Calculated properties

FePd2Ni5 in C2/m by HSE06 -> magnetization M 1.0 Bohr magnetons per atom
SrCoGe2 in R-3m, (11-20) surface, 6.0 Å film by PBEsol (remark: doubtful) -> magnetization M 0.1 Bohr magnetons per atom
CsRbCdNiF6 in F-43m, no. 216 by mBJ (remark: not the ground state) -> magnetization M 0.2 Bohr magnetons per atom
Mg3Gd in Fm-3m, (110) surface, 5.1 Å film by PBEsol+U (remark: not the ground state) -> magnetization M 1.9 Bohr magnetons per atom
FeIr2Pd in R3m, no. 160, (11-20) face, 4.0 Å thick film by PBEsol -> magnetization M 0.7 Bohr magnetons per atom
Ni8N in Fm-3m, (111) surface, 16.4 Å film by r2SCAN+rVV10 -> magnetization M 0.5 Bohr magnetons per atom
Co2Pt, (110)-oriented film, roughly 7 Å in thickness, a {100} face of the cubic parent, outermost cobalt substituted with iron by HSE06 (remark: doubtful: the cells may be in different spin or electronic states, so their differences needn't come from the stated change) -> magnetization M 1.9 Bohr magnetons per atom
Sc3Ti3FeSb2 in P-62m, no. 189 by PBEsol -> magnetization M 0.2 Bohr magnetons per atom
TiVFeCo in F-43m, no. 216, (110) face, 4.1 Å thick film by PBEsol -> magnetization M 0.0 Bohr magnetons per atom
AuCoF6 in P-1, no. 2, nanosheet, layer count 3 by HSE06 -> magnetization M 0.5 Bohr magnetons per atom
NaFeO6I in P312, no. 149 by HISS -> magnetization M 0.2 Bohr magnetons per atom
Co3Al2Si in P4/mmm, no. 123, (110) face, 7.9 Å thick film by r2SCAN -> magnetization M 0.0 Bohr magnetons per atom
Ba2UMnO6 in Fm-3m, no. 225 by PBEsol+SOC -> magnetization M 0.5 Bohr magnetons per atom
BaVRuO6 in P312, (11-20) surface, 5.1 Å film by r2SCAN+D3(BJ)-ATM (remark: not the ground state) -> magnetization M 0.1 Bohr magnetons per atom
Rb2CoO3 in Cmce, (001) surface, 13.0 Å film by HSE06 (remark: not the ground state) -> magnetization M 0.7 Bohr magnetons per atom
CaMnRuSi2 in I-4m2, no. 119, (100) face, 7.9 Å thick film by PBEsol -> magnetization M 0.6 Bohr magnetons per atom